DFT results

Gd2MnFeSi2 in P-4m2; GGA-PBEsol; ΔHf -0.6 eV atom⁻¹
Ga2O2Se in I4/mmm; AM05; ΔHf -1.0 eV atom⁻¹
Ni6InBi in Pmm2; PET-OMat-S (machine-learned potential); ΔHf 0.0 eV atom⁻¹
CuZn5O6 in P3m1; SevenNet-l3i5 (machine-learned potential); ΔHf -1.3 eV atom⁻¹